cubic Al3Sc intermetallic (No. 221), substrate-free layer, 0.72 nm thick, parallel to the (110) plane, 5 atomic layers thick, Al-terminated top and bottom, top side covered with 4.2 ordered H adatoms per nm² / r²SCAN (remark: not checked against measurements) / [E(slab + n H) − E(slab) − (n/2) E(H2)]/n without ZPE: -0.32 eV
single Ir impurity atom in fluorosilicate glass (FSG) (SiOF) with 7% F, averaged over cells with only the lowest-energy site of each counted / PBEsol on r²SCAN geometries (remark: not checked against measurements; the glass is a bond-switching model) / (0/1−) defect level above the top of the valence band: 3.62 eV
H_i in low-density a-InGaZnO4 (ρ = 4.75 g/cm³), 168-atom model no. 8 / HSE06 (relaxed in HSE06) + transition-state theory with r²SCAN prefactors (remark: a learned potential made the glass; the activation energy is too high, to judge by measurements) / log D (base 10, D in cm²/s) at 100 °C with EF pinned at the CBM and trapping in the -1 charge state: -26.4 / log D (base 10, D in cm²/s) at 200 °C with EF pinned at the CBM and trapping in the -1 charge state: -21.3 / log D (base 10, D in cm²/s) at 300 °C with EF pinned at the CBM and trapping in the -1 charge state: -18.0 / log D (base 10, D in cm²/s) at 400 °C with EF pinned at the CBM and trapping in the -1 charge state: -15.6
decomposition of chemisorbed or physisorbed Ti(NH3)Br to surface-bound Ti(NH2)Br and H on N/Ti-terminated TiN(100) / harmonic transition-state theory on r²SCAN+rVV10//rev-vdW-DF2 (remark: the same calculation in rev-vdW-DF2 missed its lab check on barriers) / log10 of the rate constant of the forward reaction in s⁻¹ at 200 °C: 7.8 / log10 of the rate constant of the forward reaction in s⁻¹ at 300 °C: 8.5 / log10 of the rate constant of the forward reaction in s⁻¹ at 400 °C: 9.0 / common logarithm of the rate constant of the back reaction in s⁻¹ per site, at 300 °C and unit coverages: -0.6
β-Ga2O3 (No. 12), oxygen vacancy (V_O), charge +1, spin 1/2, on the O site with 3 Ga at a mean 1.91 Å, about Cs symmetry, nucleus: O with 3 Ga at 1.85 to 1.90 Å, 3.47 Å from the atom with the most spin, mean of 2 alike / PBEsol on HSE06 geometries (remark: this charge is never the stable one) / ¹⁷O Fermi contact term: -20.0 MHz / anisotropic ¹⁷O hyperfine coupling constant b (A∥ = a + 2b): -1.72 MHz / ¹⁷O quadrupolar coupling constant CQ: 6.93 MHz / Voronoi atomic spin population ρ: 0.017 electrons
AlN (P63mc), wurtzite structure, in uniaxial strain normal to (10-10), lateral lattice held / HSE06 on r²SCAN geometries (remark: on a coarse k-mesh that may miss the band edges) / band gap at the r2SCAN maximum stress: 3.57 eV
Si, carbon interstitial (C_i), charge +1, C2v symmetry, local vibrational mode: the highest of 2, mainly a stretch of Si-C / r²SCAN / harmonic wavenumber ν̃: 876 cm^-1 / harmonic vibrational frequency (64-site supercell): 871 cm^-1 / harmonic frequency with ¹³C substituted for ¹²C at the defect C atom: 851 cm^-1 / harmonic wavenumber for ²⁸Si → ³⁰Si substitution at a site 1.77 Å from the C atom of the defect: 869 cm^-1
the reaction TaNF3* → TaNF2* + F* on N-terminated ε-TaN(10-11) / RPBE//rev-vdW-DF2 / Ea from the adsorbed reactant: 0.21 eV
amorphous SiO2 with 4.1 OH/nm², H2O adsorbed on a full inhibitor layer of benzotriazole (bound by benzotriazole + OH* → C6H4N3* + H2O; 2.1 per nm²), in-plane cell area 1.45 nm² / transition-state theory on r²SCAN+rVV10 (remark: this method missed its lab check on layers' densities and losses; one patch of a glass that a learned potential made; the slab has a lower form) / Ea(molecular desorption, 250 °C) in the Arrhenius rate law: 0.62 eV / log10 of the desorption prefactor of the molecularly adsorbed species in s⁻¹ at 250 °C: 16.6 / base-10 logarithm of the rate constant for desorption of the intact molecule in s⁻¹ at 150 °C: 9.2 / base-10 logarithm of the rate constant for desorption of the intact molecule in s⁻¹ at 250 °C: 10.6 / base-10 logarithm of the rate constant for desorption of the intact molecule in s⁻¹ at 350 °C: 11.6 / base-10 logarithm of the rate constant for desorption of the intact molecule in s⁻¹ at 450 °C: 12.3
aqueous cleavage of the Si-O bond of Si(OH)-O at a corner of the prism Si6O9, on the edge between its two triangles, whose other corners bear H (a cluster model of SiO2) by HF2⁻, 3 additional explicit H₂O, etchant at 1 mol L⁻¹, associative reaction path / LC-ωPBE-D3(BJ)/SMD//B3LYP-D4 (remark: this method missed its lab check; in ωB97M-V/SMD it lies below a neighboring minimum, so is no barrier from that side) / relative Gibbs energy of TS3 (Si-O scission and H transfer, 25 °C, separated reactants = 0): 49.8 kJ/mol
Si46N32C26H28 model of a-SiCN:H at 21 at% H, reaction Si-C + NH3 → Si-NH2 + H-C of one molecule with one Si-C bond, single typical site: bond length 1.9 Å, Si under attack with 2 N and 2 C neighbors, departing C with 2 H and 2 Si neighbors and angles to the bond of 107°, 110° and 112° / r²SCAN+rVV10 (remark: the glass is a bond-switching model; other bonds change too; this glass's gap and easiest reactions may be those of defects) / zero-point shift in the energy of the molecular precursor state at the bond (free gas and empty glass as reference): 0.19 eV
neutral complex [Pt(OH)4(H2O)2] in water, singlet state, octahedral geometry / ωB97M-V/SMD//B3LYP-D4 with no outer waters / partial charge on Pt from IAO population analysis: 1.73 e / mean q_IAO per H₂O ligand: 0.20 e / IAO group charge averaged over the hydroxide ligands: -0.53 e / most positive IAO partial charge among the hydrogen atoms: 0.446 e
4H-SiC, hydrogen-chlorine pair (H_i–Cl_C), 4H polytype, charge +1, spin 1/2, on the quasi-cubic site of C, about C1 symmetry, nucleus: Cl with 4 Si at 2.21 to 2.51 Å, part of the defect, 2.51 Å from the atom with the most spin / PBEsol on HSE06 geometries (remark: the isotropic part lacks core polarization; in a test radical the isotropic part was over 25% off the all-electron value) / isotropic hyperfine parameter A_iso of chlorine-35: 83.8 MHz / anisotropic ³⁵Cl hyperfine parameter b (A∥ = a + 2b): 1.90 MHz
cubic W (No. 229), one-dimensional strain normal to (111), laterally clamped / r²SCAN / bond length d of the most stretched W–W pair at a tensile strain of 0%: 2.743 Å / bond length d of the most stretched W–W pair at a tensile strain of 1.2%: 2.776 Å / bond length d of the most stretched W–W pair at a tensile strain of 3%: 2.825 Å / bond length d of the most stretched W–W pair at a tensile strain of 6%: 2.907 Å / bond length d of the most stretched W–W pair at a tensile strain of 9%: 2.989 Å / bond length d of the most stretched W–W pair at a tensile strain of 12%: 3.072 Å
pair of neutral H and P atoms in vacuum, most stable electronic state found / scalar-relativistic r²SCAN / HOMO energy at 0.6 Å: -6.92 eV / HOMO energy at 0.7 Å: -6.77 eV / HOMO energy at 0.8 Å: -6.70 eV / HOMO energy at 0.9 Å: -6.65 eV / HOMO energy at 1 Å: -6.62 eV / HOMO energy at 1.1 Å: -6.60 eV
a free-standing (001) film of 6 cation layers cut from tetragonal (P42/nmc) HfO2, indexed on a 3.6 × 3.6 × 5.2 Å cell, with 2 HF taken up on each face per 25 Å² cell / r²SCAN on r²SCAN+rVV10 geometries (remark: not checked against measurements; it may have no barrier to the lower form; only metastable) / surface formation energy (mean of both faces, relative to the crystal and free HF at 0 K): -0.6 J/m^2 / energy with respect to the bulk monoclinic (P21/c) phase and isolated HF at 0 K: -20.1 meV per cation / binding energy per adsorbed HF relative to the pristine film (negative for favorable binding): -1.681 eV
CHOH adsorbed on Mo(110) precovered with 10.7 F per nm², 1.12 nm² cell / rev-vdW-DF2 (remark: this method missed its lab check on clean surfaces; the layer rearranges into a higher form than its reference, and a lower one may exist; the layer has a lower arrangement that the search missed) / reaction energy to form it from the gases CH4, H2O and H2: 1.06 eV
one Ge atom filling a single Ni vacancy 0.7 Å beneath the Si-terminated (111) facet of NiSi2, germanium relaxes away from the ideal site / BEEF-vdW on rescaled rev-vdW-DF2 geometries (remark: the same calculation in rev-vdW-DF2 missed its lab check on pure metals) / E_f(Ge_Ni) vs. solid Ge and FM bulk Ni: 1.63 eV / impurity segregation energy, E(this site) − E(same site type 3.8 Å deep): -2.10 eV
orthorhombic rhodium silicide (RhSi) (No. 62), substrate-free layer, 0.64 nm thick, parallel to the (001) plane, atomic layers: 8, termination: Si on Rh (both surfaces), as-cut outer layer spacing: 0.93 Å / RPBE on rescaled r²SCAN geometries / density of states at the Fermi level: 0.494 states/(eV atom)
zinc blende Si0.5Ge0.5, copper interstitial (Cu_i), atomically ordered alloy, global-minimum geometry for each charge state q / r²SCAN (remark: not checked against measurements) / principal value of the isotropic elastic dipole tensor, P, for q = 0 (positive = expansive): 3.7 eV
cubic hafnium nitride (HfN) (No. 225), O_i migration, O2 atmosphere at 1 bar, treated as a dilute solid solution with no compound precipitation / PBEsol + harmonic transition-state theory on rescaled r²SCAN geometries and vibrations (remark: not checked against measurements) / base-10 logarithm of the permeability in atoms per meter per second at 400 °C: 1.7 / base-10 logarithm of the permeability in atoms per meter per second at 800 °C: 7.9
rutile-type TiO2 with 2 Si substituted for Ti per 8 formula units, fixed-strain, single-domain calculation at 0 K on one stress-free quasirandom Cm structure, a ≤ b in the ideal rutile basis / r²SCAN+rVV10 with PBEsol's Born charges and ε∞ (remark: this method missed its lab check; the cell is polar, so this may be a frozen ferroelectric's response; undoped rutile TiO2 comes out much too soft) / dielectric constant along b between fields of ±1 MV/cm: 79.3 / P_ind along b (E = 1 MV/cm, stiffer sense): 6.71 μC/cm2 / energy storage density at 1 MV/cm along b, in the stiffer direction: 3.18 J/cm³ / b-axis polarization induced by a 1 MV/cm field of the softer polarity: 7.16 μC/cm2 / ESD at 1 MV/cm along b (softer bias polarity): 3.47 J/cm³
dissociative attachment process e + CF2Cl2 → Cl + CF2Cl⁻ in the gas phase / CCSD(T)//ωB97X-D3(BJ) (remark: not checked against measurements) / thermochemical threshold at 0 K: 1.40 eV
Hf0.5Zr0.5O2:Y (Pca2₁, 6.25% cation-site substitution, 1.56% of O sites vacant for charge balance), ε = +1% (biaxial), (001) film, Hf15Zr15Y2O63 SQS supercell, uniform P reversal, spacer and polar layers trading places / r²SCAN+rVV10 (remark: this method missed its lab check; real films switch at far lower fields) / homogeneous-switching coercive field from the path's steepest slope, forward: 15.5 MV/cm / intrinsic coercive field from the maximum slope of the switching path, backward: 20.7 MV/cm
antipolar orthorhombic (Pbca) ZrO2 with Sn on 6.25% of cation sites and uncompensated O vacancies on 1.56% of O sites, fully relaxed, single Zr30Sn2O63 SQS / r²SCAN+rVV10 / Q_Bader(Sn), mean: 2.03 e / Q_Bader(Zr), mean: 2.69 e / Q_Bader(O), mean: -1.34 e
HfCp(NMe2)3 adsorbed on bare monoclinic ZrO2(-111), molecular adsorption, coverage 0.75 nm⁻² / r²SCAN+rVV10 / Bader net charge on the adsorbed molecule or its fragments: 0.09 e / shift in the local vacuum level above the surface upon adsorption: -0.58 eV
amorphous Al2O3 with 7.2 OH groups/nm², surface Al atom (bonded to 5 O, and to N of the adsorbate; 1.9 Å below the adsorbate-free surface's top heavy atom) beside intact adsorbed HNMe2, at a coverage of 0.90/nm² / r²SCAN on r²SCAN+rVV10 geometries (remark: one small patch, and a learned potential made the glass; the surface is metastable, as it has a lower form) / net Bader charge of the aluminum atom in the ground state: 2.51 e / Al Bader charge (core-hole state, incl. hole charge): 2.92 e
unsupported 3-cation-layer slab model of the brookite TiO2 (001) surface, clean slab, indexed to a 9.2 × 5.4 × 5.1 Å bulk cell / HSE06 on r²SCAN+rVV10 geometries (remark: not checked against measurements; it may have no barrier to the lower form; only metastable) / surface formation energy (mean of both faces): 1.2 J/m^2 / magnitude of the vacuum potential step across the slab: 0.00 eV
gas-phase dissociative ionization e⁻ + SiEt3 → SiEt2 + C2H5⁺ + 2 e⁻ / B2GP-PLYP-D3(BJ)//ωB97X-D3(BJ) (remark: not checked against measurements) / thermochemical threshold at 0 K: 10.61 eV
Ru in place of one Pt atom 1.0 Å below the Si-terminated PtSi(011) surface, axes b < a < c / r²SCAN+rVV10 on rescaled rev-vdW-DF2 geometries (remark: the same calculation in rev-vdW-DF2 missed its lab check on pure metals) / reaction energy ΔE for host + Ru(s) → Ru-substituted host + Pt(s): 0.23 eV / impurity segregation energy, E(this site) − E(same site type 4.0 Å deep): 0.46 eV
amorphous indium zinc oxide with an atomic In:Zn ratio of 1:3, Zn atom (bonded to 4 O; 2.60 Å from the defect) at interstitial H (charge +1; as a hydroxyl; nearest metals Zn at 2.5 Å, In at 2.6 Å, Zn at 2.6 Å, Zn at 2.6 Å and Zn at 2.6 Å) / LAK on r²SCAN geometries (remark: such values missed their lab check; a learned potential made the glass) / zinc-67 quadrupolar coupling C_Q: 24.4 MHz
bcc Mo(110) / AlNi-terminated Cmmm Ni5Al3(001) junction, stack given from the bottom up, 14/4 in-plane cell matching, maximum strain 2.4%, parallel close-packed rows / RPBE (remark: the same calculation in r2SCAN missed its lab check; an idealized interface) / work of adhesion between bottom Mo and top Ni5Al3: 3.56 J/m^2